formula  space group  system  theory  remark  result
V(110)/1L MoSe2 contact  -  -  r²SCAN+rVV10  -  unrelaxed work of separation W_sep 1.84 J m⁻²; monolayer–substrate separation 2.25 Å; contact work function 4.92 eV; ΔE_vac on adding the sheet -0.357 eV
MoP(10-10) [P-6m2]/LaCuO2(01-12) [R-3m] stack  -  -  r²SCAN+rVV10  this method failed a lab check: work of separation  W_sep 1.30 J m⁻²
Ag(111) [Fm-3m]/Nb3Se4(10-10) [P63/m] stack, fit 2  -  -  r²SCAN+rVV10  -  W_sep 1.22 J m⁻²; shortest distance across the interface 2.73 Å; V_CPD 0.912 eV
Fm-3m LiBr(110) on P21/c HfO2(10-1), fit 2  -  -  r²SCAN+rVV10  -  W_sep 0.881 J m⁻²; shortest distance across the interface 1.82 Å; interface dipole potential 0.799 eV
BaBiO3  Pm-3m  (100) surface  r²SCAN  -  surface energy σ 0.66 J m⁻²
DyNiSb(110) [F-43m]/KBr(100) [Fm-3m]  -  -  r²SCAN+rVV10 with HSE06 band edges  4f levels left out  valence-band edge of DyNiSb above that of KBr 4.55 eV; conduction-band edge of DyNiSb above that of KBr -0.539 eV
Mg contact on InAs(110)  -  -  r²SCAN with HSE06 band edges  this method failed a lab check: a barrier's change between two contacts on one III–V crystal; this method failed a lab check: a barrier's change between two nitrides or other such compounds on Si or Ge  n-type Schottky barrier height -0.692 eV; p-type Schottky barrier height 0.941 eV
HfO2–IrSc interface  -  -  r²SCAN  a learned potential made the glass  Φm,vac (separated metal slab) 3.10 eV; unrelaxed work of separation 3.71 J m⁻²